crystal	space group	system	method	result
GaAl2P3(0 1 0) surface	Imm2	film thickness 11.7 Å	LDA	electron affinity 4.55 eV
TaMoC2	P-6m2	-	r²SCAN	cell parameter a 2.976 Å; c-axis lattice parameter 5.700 Å; mass density 11.43 g/cm3; average distance from each atom to its closest neighbor 2.215 Å; shortest interatomic distance 2.197 Å